First-principles data

According to DFT-r2SCAN, TiNi₅Li₂O₈ in Immm has a shear modulus of 91 GPa and a Young's modulus of 232 GPa. According to DFT-r2SCAN, AlPtNaO₄ in Imma has a shear modulus of 62 GPa and a Young's modulus of 165 GPa. At the DFT-r2SCAN level, CuTaSi in I4/mmm shows a shear modulus of 107 GPa and a Young's modulus of 275 GPa. At the DFT-r2SCAN level, WBe₂SiN₄ in R3m shows a shear modulus of 171 GPa and a Young's modulus of 420 GPa. At the r2SCAN+rVV10 level, Bi₃SnLi in R-3m shows a shear modulus of 20 GPa and a Young's modulus of 50 GPa. At the DFT-r2SCAN level, Nb4CoGe in P4/mcc shows a shear modulus of 107 GPa and a Young's modulus of 270 GPa. At the r2SCAN+U level, Rh3VO6 in R3 shows a shear modulus of 100 GPa and a Young's modulus of 264 GPa. In the lab, ZnS (phase not stated) shows a Young's modulus of 75 GPa (polycrystal, CVD). In the lab, ZnS (sphalerite, F-43m) shows a shear modulus of 32.3 GPa. According to DFT-r2SCAN, 15R-zinc sulfide has a shear modulus of 36 GPa and a Young's modulus of 93 GPa.